formula & space group & method & volume [Å³/atom] \\
\hline
TaWMoP3 & R3 & SevenNet-0 (machine-learned potential) & 15.0 \\
Sn2CGe & R3m & PET-MAD-S 1.6 (machine-learned potential) & 21.8 \\